First-principles data

compound & space group & case & functional & result \\
\hline
InSiSe3 & P-31m & - & r2SCAN+rVV10 & maximum over directions of the lattice thermal conductivity (LTC) at 300 K using r²SCAN with a dispersion correction 4.2 W m-1 K-1 \\
silicon monotelluride & Cmc2$_1$ & - & r2SCAN+rVV10 & maximum over directions of the lattice thermal conductivity (LTC) at 300 K using r²SCAN with a dispersion correction 13.8 W m-1 K-1 \\
indium monosulfide & P6$_3$/mmc & - & r2SCAN+rVV10 & maximum over directions of the lattice thermal conductivity (LTC) at 300 K using r²SCAN with a dispersion correction 15.3 W m-1 K-1 \\
SiAsS & P$\bar{1}$ & - & r2SCAN+D4 & maximum over directions of the lattice thermal conductivity (LTC) at 300 K using r²SCAN with a dispersion correction 19.5 W m-1 K-1 \\
TmOI & P4/nmm & - & r2SCAN+D4 & maximum over directions of the lattice thermal conductivity (LTC) at 300 K using r²SCAN with a dispersion correction 7.9 W m-1 K-1 \\
bismuth copper oxide (BiCuO$_2$) & P2$_1$/m & - & r2SCAN+rVV10 & maximum over directions of the lattice thermal conductivity (LTC) at 300 K using r²SCAN with a dispersion correction 6.8 W m-1 K-1 \\
alpha-molybdenum(VI) oxide & Pnma & - & r2SCAN+D4 & maximum over directions of the lattice thermal conductivity (LTC) at 300 K using r²SCAN with a dispersion correction 11.3 W m-1 K-1 \\
HfGeTe$_4$ & Cmc2$_1$ & - & r2SCAN+rVV10 & maximum over directions of the lattice thermal conductivity (LTC) at 300 K using r²SCAN with a dispersion correction 6.4 W m-1 K-1 \\
GeTe & Pnma & - & r2SCAN+D4 & maximum over directions of the lattice thermal conductivity (LTC) at 300 K using r²SCAN with a dispersion correction 6.0 W m-1 K-1 \\
GaS & R-3m & - & r2SCAN+D4 & maximum over directions of the lattice thermal conductivity (LTC) at 300 K using r²SCAN with a dispersion correction 34.0 W m-1 K-1 \\
ScSbSe$_3$ & P2$_1$/m & - & r2SCAN+D4 & maximum over directions of the lattice thermal conductivity (LTC) at 300 K using r²SCAN with a dispersion correction 6.3 W m-1 K-1 \\
Ge$_2$Te$_3$ & C2/m & temperature: 300 & r2SCAN+rVV10 & maximum over directions of the lattice thermal conductivity (LTC) at 300 K using r²SCAN with a dispersion correction 0.70 W m-1 K-1; κ$_L$ (avg., isotopically pure, 300 K, r2SCAN-BTE) 0.56 W m-1 K-1; four-phonon (4ph) share of scattering among the phonons responsible for heat transport at 300 K from the Peierls–Boltzmann equation in r2SCAN 22.4 %; mean free path above which phonons carry half of the heat at 300 K (Boltzmann transport, r²SCAN) 3.8 nm; κ$_L$ along a at 300 K (BTE, r2SCAN) 0.63 W m-1 K-1; b-axis κ$_l$ at T = 300 K obtained by solving the BTE with the r²SCAN functional 0.68 W m-1 K-1 \\
neodymium palladium iodide (NdPdI) & P$\bar{3}$m1 & - & r2SCAN+rVV10 & maximum over directions of the lattice thermal conductivity (LTC) at 300 K using r²SCAN with a dispersion correction 1.7 W m-1 K-1 \\
1T-PtS2 & P-3m1 & - & r2SCAN+rVV10 & maximum over directions of the lattice thermal conductivity (LTC) at 300 K using r²SCAN with a dispersion correction 126.9 W m-1 K-1 \\
Ge$_2$SiP$_3$ & C2/m & - & r2SCAN+D4 & maximum over directions of the lattice thermal conductivity (LTC) at 300 K using r²SCAN with a dispersion correction 61.8 W m-1 K-1 \\
SiTeS & P21/c & - & r2SCAN+D4 & maximum over directions of the lattice thermal conductivity (LTC) at 300 K using r²SCAN with a dispersion correction 3.1 W m-1 K-1 \\